| compound | space group | case | method | result |
|---|---|---|---|---|
| SnB2CrO6 | P-1 | - | PBE+U | largest spin moment on one atom 3.010 μB |
| CaSe2 | I4/mmm | - | r²SCAN | volume 28 Å³/atom |
| TiNbRu2 | P4/mmm | +3.6% shear deformation between [110] and [001] | PBE | mean distance to the nearest neighbour 2.638 Å; shortest distance from Ru to its first shell of neighbours 2.616 Å; longest distance from Ru to its first shell of neighbours 3.350 Å |
| Cs2Zn3N2Se | P6/mmm | lattice fixed to that of Cs2Zn3N2S | PBE+D3(BJ) | calculated band gap 0.5 eV |
| AlB4N5 | R3m | - | PBE | calculated band gap 2.7 eV |
| Pb2Ti4O9F2 | C2/m | - | PET-OMAD-S (machine-learned potential) | volume 12 Å³/atom |
| MgRuP2 | R3m | - | PBE | density of states within about 0.2 eV of the Fermi level 0.873 states/eV per atom; mean Fermi velocity 3.356 10⁵ m/s |
| ThSn2O6 | P-31m | - | PBEsol | mean electron effective mass 0.45 m_e |